Calculated properties

The (11-20) surface of CaZn2AsSb (P3m1) (8.5 Å film) was studied in r2SCAN, where its ionization potential equals 4.27 eV.
Within r2SCAN+rVV10, a neutral In vacancy (site 2 of 3) in InGaN2 (P3m1) (36-atom cell) is found to have a net spin moment of the cell of 3 μB and a largest spin moment on one atom of 0.554 μB.
Within MACE-MPA-0 (machine-learned potential), Y3InO6 (Pc) is found to have a formation energy of -3.15 eV per atom.
A two-dimensional crystal of Hf2ZrS6 (C2/m, monoclinic) (2 layers) was studied in PBE+D3(BJ), where its ionization potential equals 6.33 eV.